DFT results

Task: estimate the r2SCAN+rVV10 result for a t-HfO2 (101) slab in vacuum (P42/nmc, 4 cation layers) (indexed on a 3.6 × 3.6 × 5.2 Å cell, bare) (remark: not checked against measurements).
Answer: ⟨q_Bader⟩ of cations in cation layer 1 (surface layer = 1, average of both faces) 2.67 e and ⟨q_Bader⟩ of cations in cation layer 2 (surface layer = 1, average of both faces) 2.68 e

Task: estimate the r2SCAN+rVV10 result for a free-standing (100) slab of monoclinic (P21/c) ZrO2 with 6 cation layers (with 3 H2O taken up on each face per 28 Å² cell) (remark: not checked against measurements).
Answer: ⟨q_Bader⟩ of cations in cation layer 1 (surface layer = 1, average of both faces) 2.68 e, ⟨q_Bader⟩ of cations in cation layer 2 (surface layer = 1, average of both faces) 2.68 e and ⟨q_Bader⟩ of cations in cation layer 3 (surface layer = 1, average of both faces) 2.67 e

Task: estimate the r2SCAN+rVV10 result for a Pbcn Hf0.5Zr0.5O2 (100) slab in vacuum (6 cation layers) (indexed on a 4.9 × 5.7 × 5.2 Å cell, Hf and Zr in alternate planes, at -3% biaxial strain, bare) (remark: not checked against measurements; the film left that phase as it relaxed, and what it became depends on the search).
Answer: ⟨q_Bader⟩ of cations in cation layer 1 (surface layer = 1, average of both faces) 2.58 e, ⟨q_Bader⟩ of cations in cation layer 2 (surface layer = 1, average of both faces) 2.65 e and ⟨q_Bader⟩ of cations in cation layer 3 (surface layer = 1, average of both faces) 2.66 e